We ran B2GP-PLYP-D3(BJ)//ωB97X-D3(BJ) on the gas-phase dissociative ionization e⁻ + Cu(acac)(PMe3) → Cu(PMe3)⁺ + acac + 2 e⁻ (acac: acetylacetonato) (remark: not checked against measurements) and found that its thermochemical threshold at 0 K is 9.66 eV. When the reaction Si-H* + VCl4 → Si-VCl3* + HCl (ligand exchange on a hydrogen-ended surface) on H-passivated Si(100)-(2×1), each dimer atom bonded to one H (1.18 nm² cell) is calculated with transition-state theory on HSE06-D3(BJ)//r2SCAN+rVV10 (remark: not checked against measurements), the log₁₀ of the rate of crossing the barrier from the gas, per free site, in s⁻¹, at p = 1 Torr and T = 100 °C is -7.5, the log₁₀ of the rate of crossing the barrier from the gas, per free site, in s⁻¹, at p = 1 Torr and T = 200 °C is -5.7, the log₁₀ of the rate of crossing the barrier from the gas, per free site, in s⁻¹, at p = 1 Torr and T = 300 °C is -4.5, the log₁₀ of the rate of crossing the barrier from the gas, per free site, in s⁻¹, at p = 1 Torr and T = 400 °C is -3.6, the log10 of the surface reaction rate constant in s⁻¹, starting from the adsorbed state, at 100 °C is -2.1 and the log10 of the surface reaction rate constant in s⁻¹, starting from the adsorbed state, at 200 °C is 0.9.